First-principles data

Calculations on BaSn2Ge [I-42m, #121] with r2SCAN+SOC yield a DOS within ~0.4 eV of EF of 0.446 states/eV per atom.
Calculations on As-site Ge (site 1 of 2) in Al7P5As2 [R3m, #160] (1 in 8) with DFT (r2SCAN) (remark: doubtful: the moment doesn't fit the electron count, so bands are partly filled on this k-mesh) yield a total magnetic moment per cell of 0.556 μ_B and a maximum local spin moment of 0.129 μ_B.